DFT results

Crystal, Space group, Case, experimental value, Theory, Index of refraction at 589 nm (excitons included)
La2PbSnO6, R-3, -, -, HSE06+BSE, 2.321
ilmenite-type MgGeO3, R-3, -1% uniaxial strain along [0001], "unstrained MgGeO3 (phase not stated): refractive index = 1.755 (at 589 nm, middle principal value)", HSE06+BSE, 1.906